Calculated properties

formula  symmetry  functional  remark  highest-frequency Γ mode without LO–TO splitting [cm^-1]
DyTlS₂  R3̄m  r2SCAN+rVV10  without LO-TO splitting  278
ZnSb₂O₃Cl₂  Pnma  r2SCAN+rVV10  without LO-TO splitting  802